r²SCAN+U run on ScTi₂O₅ [Cc, monoclinic] finished: largest atomic moment = 0.62 μB, magnetisation = 0.13 T, lead of parallel spins over the best other order = 1 meV per magnetic atom